| compound | space group | functional | remark | energy of mixing from LaPdSi and LaPtSi in the I41md structure [meV/atom] |
|---|---|---|---|---|
| La2PdPtSi2 | Pc | BEEF-vdW | doubtful: it includes the strain energy of another functional's geometry | -2.393 |